DFT results

[WC] rhombohedral MoSTe [#160], two-dimensional (2D) nanosheet, 2L (remark: doubtful): ionization potential (IP) = 3.5 eV
[PBE+D3(BJ)] Bi2InSbS6 [Cm], sheet, 2 layers (remark: doubtful): ionization potential (IP) = 6.2 eV
[DFT (PBE)] cubic Zr4Co4BiSb3 [#215]: m_h* (harmonic average over directions) = 1.344 m₀, arithmetic mean of the Voigt and Reuss shear moduli = 74.10 GPa, Young's modulus (Voigt–Reuss–Hill average) = 187.1 GPa, maximum zone-centre vibrational frequency of the computational cell = 249.8 1/cm, mixing enthalpy with respect to F-43m ZrCoBi and F-43m ZrCoSb = 2.702 meV/atom, ν_H = 0.263
[DFT (PBEsol)] MnAl2O4 [I41/amd], Pb substituting for Al, 1 in 8 (remark: doubtful): total spin moment m_s of the cell = 0.107 μ_B, largest atomic spin magnetic moment = 4.753 μ_B